crystal; space group; system; theory; mean atomic volume [Å³/atom]
HfNb2TiC4; C2/m; -1.5% biaxial strain in the (100) plane; r²SCAN; 11.0
LaFeIn2; #65; -; MACE-MPA-0 (machine-learned potential); 25.4
ordered Sn0.25Ge0.75Te; #8; -; SCAN; 28.1
In4P3N; #215; -; GGA-PBE; 23.4